Compound	Space group	System	Method	Remark	Result
Zn2GeS4	I-42m	-	hybrid DFT (HSE06)	-	volume 21.7 Å³ per atom
BiAl(BO3)2	R-3	-	PBE0	without LO-TO splitting	highest zone-center phonon frequency 1281 cm⁻¹
Ba3OTe2	P4/nmm	-	DFT (r2SCAN)	-	formation energy -2.21 eV per atom
LuNbN2	Pnma	-	DFT (r2SCAN)	-	free path beyond which half of the heat is carried at 300 K by the Boltzmann equation in r2SCAN 42.2 nm; share of the heat-carrying phonons' scattering that is by four-phonon collisions in r2SCAN at 300 K 2.96 %
Ca4PdO6	R-3c	-	hybrid DFT (HSE06)	-	calculated least direct gap 3.59 eV; calculated band gap with spin-orbit coupling 3.59 eV
1T-hafnium(IV) sulfide	P-3m1	-	phonons at Γ and the response to a field (r²SCAN+rVV10)	-	static permittivity, as AMSET was given it 25.3; polar phonon's effective energy 39 meV
SrCuN	Pnma	-	r²SCAN+rVV10 with the gap of HSE06, with independent particles	-	film's extinction coefficient k at 193 nm 1.27; film's refractive index n at 193 nm 1.51
ScIn3S6	R3	-	DFT (r2SCAN)	-	formation energy -1.09 eV per atom
Y3Cu2Al7(02-21) slab	R-3m	-	DFT (r2SCAN)	-	surface energy 1.38 J/m²
Li2CdSnS4	Pmn21	-	derived from AMSET without the carriers' screening of phonons (r²SCAN's bands fitted to HSE06's, with spin-orbit coupling), and from the phonons' Boltzmann equation (r²SCAN)	-	peak figure of merit with electrons at 600 K for the lattice scaled from 300 K 0.058
cementite (triiron carbide)	Pnma	(121)-oriented surface	DFT (r2SCAN)	-	surface energy 2.19 J/m²
SrEr2O4	Pnma	-	DFT (r2SCAN)	4f moments left out	net magnetic moment 0.00 μB per atom